At the r²SCAN level, a Ga atom (bonded to 6 O; 2.61 Å from the defect) at interstitial H (charge -1; as a hydroxyl; nearest metals In at 2.6 Å, Ga at 2.6 Å, Ga at 2.8 Å, In at 2.8 Å and In at 3.1 Å) in amorphous In-Ga-Zn oxide (In:Ga:Zn = 10:1:1) (remark: such values missed their lab check; a learned potential made the glass; it may ionize in a larger cell; metals trap two of the electrons, and in HSE06 such forms are almost never as stable as charge +1; includes a lasting rearrangement of the glass; the sign means little, as η is near 1) shows a quadrupole interaction constant C_Q of the ⁷¹Ga nucleus of -10.8 MHz and an electric-field-gradient (EFG) asymmetry η of 0.91. According to r²SCAN, a Ga atom (bonded to 5 O; to 6 O without the defect; 2.47 Å from the defect) at interstitial H (charge -1; as a hydroxyl; nearest metals Ga at 2.5 Å, In at 2.5 Å, Ga at 2.5 Å, Ga at 2.8 Å and In at 2.9 Å) in amorphous oxide of In and Ga in the atomic ratio 1:5 (remark: such values missed their lab check; a learned potential made the glass; metals trap two of the electrons, and in HSE06 such forms are almost never as stable as charge +1; the sign means little, as η is near 1) has a quadrupole interaction constant C_Q of the ⁷¹Ga nucleus of -25.9 MHz and an electric-field-gradient (EFG) asymmetry η of 0.90.